Simulation summary

GGA-PBEsol gives V2Cu3Ir3 (P-6m2) (on the lattice of V2Ru3Ir3) a near-Fermi-level density of states (DOS, window half-width ≈ 0.2 eV) of 0.735 states/eV per atom. HSE06 gives MgPd₅ (Cmmm, orthorhombic) (+1.2% (001) biaxial strain) a near-Fermi-level density of states (DOS, window half-width ≈ 0.2 eV) of 0.615 states/eV per atom, a strain energy of 1.578 meV/atom and a ⟨σ_∥⟩ (tension positive) of 1.241 GPa. HSE12 predicts that ZrTaNbRu₃ (P4mm, tetragonal) has a near-Fermi-level density of states (DOS, window half-width ≈ 0.2 eV) of 0.677 states/eV per atom. HSE06 gives Sr2Ag (Pnnm) a near-Fermi-level density of states (DOS, window half-width ≈ 0.2 eV) of 0.639 states/eV per atom, a G_VRH of 7.30 GPa, a Hill-averaged Young's modulus of 19.14 GPa, a ν_VRH of 0.311, a longitudinal sound velocity v_l (polycrystalline) of 2.764 km/s and an aggregate shear-wave velocity V_S of 1.448 km/s.